We ran PBEsol+D3(BJ) on B2 MgAg (Pm-3m) (8 GPa) and found that its density of states N(E) averaged over approximately E_F ± 0.2 eV is 0.249 states/eV per atom and its mean Fermi speed is 13.60 10⁵ m/s.
When ordered Ta0.25Nb0.75C (Pmmm) (-1.5% [001] uniaxial strain) is calculated with DFT-r2SCAN, the density of states N(E) averaged over approximately E_F ± 0.2 eV is 0.335 states/eV per atom and the uniaxial stress σ (positive in tension) is -7.310 GPa.
When Ag5 In1 Sb1 Sn1 (Pmm2) ((001)-plane biaxial strain: -1.5%) is calculated with PW91, the density of states N(E) averaged over approximately E_F ± 0.2 eV is 0.332 states/eV per atom, the E(ε) − E(0) is 0.973 meV per atom and the mean in-plane normal stress in the tension-positive convention is -0.347 GPa.
When O4 Ta1 W1 (Cmmm) is calculated with LDA (VWN), the density of states N(E) averaged over approximately E_F ± 0.2 eV is 0.442 states/eV per atom.
When MgSn3 (P63/mmc) is calculated with DFT-PBEsol (remark: doubtful: the k-mesh, or the interpolation on it, may be too coarse), the density of states N(E) averaged over approximately E_F ± 0.2 eV is 0.541 states/eV per atom.
When B4 Fe1 Mn1 Mo4 (P4/m) is calculated with DFT-PBEsol, the density of states N(E) averaged over approximately E_F ± 0.2 eV is 0.480 states/eV per atom, the electron spin polarization in an energy window around E_F is -14.90 % and the maximum site-projected spin moment is 1.753 μ_B.
We ran PW91 on hexagonal Ni2In (remark: doubtful) and found that its density of states N(E) averaged over approximately E_F ± 0.2 eV is 0.632 states/eV per atom.
We ran DFT-PBEsol on Mo2 Pt1 (R32) and found that its density of states N(E) averaged over approximately E_F ± 0.2 eV is 0.847 states/eV per atom.
We ran DFT-r2SCAN on ordered Ta0.5Nb0.5C (P-6m2) and found that its density of states N(E) averaged over approximately E_F ± 0.2 eV is 0.425 states/eV per atom and its mean Fermi speed is 6.252 10⁵ m/s.
We ran PBE+D3(BJ) on Cu1 O1 (P42/mmc) (2 GPa) and found that its density of states N(E) averaged over approximately E_F ± 0.2 eV is 0.553 states/eV per atom and its mean Fermi speed is 2.999 10⁵ m/s.
We ran WC on C1 Hf1 N1 Zr1 (P4/mmm) and found that its density of states N(E) averaged over approximately E_F ± 0.2 eV is 0.236 states/eV per atom and its mean Fermi speed is 8.489 10⁵ m/s.
When ordered Sn0.375Si0.125Ge0.5 (P3m1) (+3% [0001] uniaxial strain) is calculated with r²SCAN+rVV10, the density of states N(E) averaged over approximately E_F ± 0.2 eV is 0.180 states/eV per atom.
We ran DFT-PBEsol on Co3 Cu1 (P-6m2) (sheared by +2.25% between the [1-100] and [0001] axes) and found that its density of states N(E) averaged over approximately E_F ± 0.2 eV is 1.032 states/eV per atom, its mean Fermi speed is 2.740 10⁵ m/s, its electron spin polarization in an energy window around E_F is -67.13 %, its maximum site-projected spin moment is 1.652 μ_B, its E(ε) − E(0) is 1.212 meV per atom and its τ is 1.666 GPa.
When ordered Hf0.5Ti0.5Si (Cmmm) is calculated with PBEsol+SOC, the density of states N(E) averaged over approximately E_F ± 0.2 eV is 0.467 states/eV per atom.
We ran DFT-PBEsol on ZrVSiGe (Pmm2) and found that its density of states N(E) averaged over approximately E_F ± 0.2 eV is 0.540 states/eV per atom.
When Cr1 Hf2 N3 (P-3m1) is calculated with r²SCAN+rVV10 (remark: not the ground state), the density of states N(E) averaged over approximately E_F ± 0.2 eV is 0.288 states/eV per atom, the electron spin polarization in an energy window around E_F is -9.25 % and the maximum site-projected spin moment is 2.328 μ_B.
When NbWS3Se (P3m1) is calculated with r²SCAN+rVV10, the density of states N(E) averaged over approximately E_F ± 0.2 eV is 0.442 states/eV per atom.
When Ir6 Mo1 Nb1 (P-6m2) is calculated with r²SCAN+rVV10, the density of states N(E) averaged over approximately E_F ± 0.2 eV is 0.456 states/eV per atom.
When Co2 Fe3 Mn1 (P4/mmm) is calculated with DFT-PBEsol, the density of states N(E) averaged over approximately E_F ± 0.2 eV is 0.887 states/eV per atom, the electron spin polarization in an energy window around E_F is 16.40 % and the maximum site-projected spin moment is 2.784 μ_B.
We ran revPBE on SiGe (P63/mmc) (remark: doubtful) and found that its density of states N(E) averaged over approximately E_F ± 0.2 eV is 0.350 states/eV per atom.
When AlB3N2As2 (P3m1) (on the lattice of AlB3N2P2) is calculated with rev-vdW-DF2, the density of states N(E) averaged over approximately E_F ± 0.2 eV is 0.199 states/eV per atom.
When Au4 In2 Ni1 Sn1 (Pmm2) is calculated with DFT-PBE (remark: doubtful), the density of states N(E) averaged over approximately E_F ± 0.2 eV is 0.510 states/eV per atom.
When Ca2SbVO6 (I4/m) is calculated with DFT-PBE, the density of states N(E) averaged over approximately E_F ± 0.2 eV is 0.477 states/eV per atom, the electron spin polarization in an energy window around E_F is 99.78 % and the maximum site-projected spin moment is 1.449 μ_B.
We ran PBE+SOC on B2 LiAu and found that its density of states N(E) averaged over approximately E_F ± 0.2 eV is 0.231 states/eV per atom and its mean Fermi speed is 11.06 10⁵ m/s.
We ran PBE+D2 on L10 CoFe (7.5 GPa) and found that its density of states N(E) averaged over approximately E_F ± 0.2 eV is 0.677 states/eV per atom, its electron spin polarization in an energy window around E_F is -59.32 % and its maximum site-projected spin moment is 2.761 μ_B. Experimentally, Fe0.5Co0.5 (B2, Pm-3m) at ambient pressure has an ordered moment of 3 μB (for Fe, ordered alloy, approximate value, polarised neutron diffraction).
When rock-salt LaSe is calculated with DFT-PBE, the density of states N(E) averaged over approximately E_F ± 0.2 eV is 0.643 states/eV per atom, the mean Fermi speed is 6.410 10⁵ m/s, the shear modulus (VRH average) is 32.16 GPa, the polycrystalline Young's modulus (Hill) is 83.58 GPa, the elastic stiffness coefficient c11 is 169.9 GPa and the elastic stiffness coefficient c12 is 19.14 GPa.
When Ca1 Li1 Y6 (P-6m2) is calculated with DFT-r2SCAN, the density of states N(E) averaged over approximately E_F ± 0.2 eV is 1.972 states/eV per atom.
When RuNiSi4 (R-3m) is calculated with DFT-PBE, the density of states N(E) averaged over approximately E_F ± 0.2 eV is 0.346 states/eV per atom.
When Li2CuO2 (C2/c) is calculated with DFT-PBEsol, the density of states N(E) averaged over approximately E_F ± 0.2 eV is 0.687 states/eV per atom.
We ran PW91 on Ga1 Sb1 (Pm-3m) (keeping the InSb lattice) and found that its density of states N(E) averaged over approximately E_F ± 0.2 eV is 0.599 states/eV per atom.
When cubic perovskite SrFeO3 (Pm-3m) is calculated with DFT-PBE, the density of states N(E) averaged over approximately E_F ± 0.2 eV is 0.216 states/eV per atom and the electron spin polarization in an energy window around E_F is -27.18 %.
We ran RPBE on Ir2 Pd1 (I4/mmm) (-4.5% [001] uniaxial strain, lateral dimensions fixed) and found that its density of states N(E) averaged over approximately E_F ± 0.2 eV is 1.184 states/eV per atom.